Computed values

* FrRb2Sb (space group Fm-3m): r2SCAN+rVV10 shifted to the HSE06 gap direct absorption at 589 nm 16 per μm, efficiency of an ideal solar cell 0.5 μm thick by direct absorption 28.4 %
* Rb2PbGeI6 (space group Fm-3m): r2SCAN shifted to the HSE06 gap + spin-orbit coupling direct absorption at 589 nm 20 per μm, efficiency of an ideal solar cell 0.5 μm thick by direct absorption 8.5 %
* Cs2NaEuCl6 (space group Fm-3m): r2SCAN+rVV10 shifted to the HSE06 gap direct absorption at 589 nm 0.00 per μm, efficiency of an ideal solar cell 0.5 μm thick by direct absorption 9.7 %
* Fr2NaBiI6 (space group Fm-3m): r2SCAN shifted to the HSE06 gap + spin-orbit coupling direct absorption at 589 nm 0.00 per μm, efficiency of an ideal solar cell 0.5 μm thick by direct absorption 14.4 %
* cubic GdNiSb: r2SCAN shifted to the HSE06 gap direct absorption at 589 nm 51 per μm, efficiency of an ideal solar cell 0.5 μm thick by direct absorption 5.0 %
* Ac2UNpN6 (space group Fm-3m): r2SCAN shifted to the HSE06 gap direct absorption at 589 nm 7.7 per μm, efficiency of an ideal solar cell 0.5 μm thick by direct absorption 23.7 %
* Ca6Sn2O (space group Fm-3m): r2SCAN shifted to the HSE06 gap direct absorption at 589 nm 40 per μm, efficiency of an ideal solar cell 0.5 μm thick by direct absorption 19.0 %
* InGa7As8 (space group F-43m): r2SCAN shifted to the HSE06 gap direct absorption at 589 nm 5.5 per μm, efficiency of an ideal solar cell 0.5 μm thick by direct absorption 29.2 %